Computed values

| Crystal | Space group | System | Functional | Remark | Result |
|---|---|---|---|---|---|
| ordered HgS<sub>0.5</sub>Se<sub>0.5</sub> | Pmc2<sub>1</sub>, no. 26 | - | Stillinger-Weber (force field) | - | volume 26.6 Å³/atom |
| Al2BN3 | - | sheet | PET-MAD-S 1.6 (machine-learned potential) | without LO-TO splitting | highest zone-center phonon 1170 cm-1 |
| lanthanum scandium bismuth oxide LaSc<sub>2</sub>BiO<sub>6</sub> | R32, no. 155 | - | DFT-PBE | - | lattice constant a 5.792 Å; lattice constant c 13.96 Å; density 6.555 g/cm³; mean distance to the nearest neighbour 2.155 Å |
| tantalum molybdenum vanadium carbide Ta<sub>2</sub>MoVC<sub>4</sub> | C2/m, no. 12 | biaxially strained by +2% in the (001) plane, cell otherwise fixed | DFT-r2SCAN | - | mean distance to the nearest neighbour 2.178 Å; shortest distance from C to its first shell of neighbours 2.162 Å; longest distance from C to its first shell of neighbours 2.249 Å |
| Cu<sub>2</sub>NCl | C2, no. 5 | - | PET-OMAD-S (machine-learned potential) | - | volume 14.1 Å³/atom |
| PbSi<sub>5</sub>Ge<sub>6</sub> | Cm, no. 8 | - | DFT-r2SCAN | - | formation energy 0.10 eV/atom |
| ordered Hf<sub>0.25</sub>Zr<sub>0.25</sub>Ti<sub>0.5</sub>Si<sub>2</sub> | Amm2, no. 38 | - | DFT-PBE | - | density of states within about 0.4 eV of the Fermi level 0.273 states/eV per atom |
| LaNi<sub>3</sub> intermetallic | R-3m, no. 166 | under biaxial strain of +1% in the (0001) plane | DFT-PBEsol | doubtful | density of states within about 0.4 eV of the Fermi level 0.831 states/eV per atom |